{"compound": "orthorhombic S₂TeZn₃", "space_group": "Cmc2₁", "method": "HSE06", "volume [Å³/atom]": 22.6}
{"compound": "monoclinic BiGa₇Nb₈O₃₂", "space_group": "Cm", "method": "r2SCAN", "electronic permittivity by r2SCAN": 4.38}
{"compound": "Fe4Ni", "space_group": "Fmmm", "experiment": "Fe0.8Ni0.2 (alloy): saturation moment per atom = 2.22 μB", "method": "r2SCAN", "largest atomic moment [μB]": 2.84, "magnetisation [T]": 2.31, "size of the spin polarisation at Fermi level [%]": 66, "lead of parallel spins over the best other order [meV per magnetic atom]": 36}
{"compound": "rhombohedral NaSe₂Yb(101̄4)", "space_group": "R3̄m", "method": "r2SCAN+rVV10", "work function [eV]": 5.29}
{"compound": "K2Ni3F8", "space_group": "R-3m", "method": "r2SCAN+U", "shear modulus [GPa]": 20, "Young's modulus [GPa]": 52}
{"compound": "orthorhombic BaGa₃Ir", "space_group": "Imma", "method": "r2SCAN+rVV10", "volume [Å³/atom]": 21.9}
{"compound": "orthorhombic GeHfRh", "space_group": "Pnma", "method": "r2SCAN", "formation energy [eV/atom]": -0.94}
{"compound": "LaRh6GaGe3", "space_group": "P-6m2", "method": "r2SCAN", "volume [Å³/atom]": 15.8}